Calculated properties

We ran r2SCAN+U on AcCuO3 (space group Pm-3m) and found that its net magnetic moment is 0.00 μB/atom.
When FePdSnGeS<sub>4</sub> (space group P2<sub>1</sub>/c) is calculated with r2SCAN+rVV10, the density is 5.63 g/cm³, the energy above competing phases is 64 meV/atom and the cohesive energy is 4.12 eV/atom.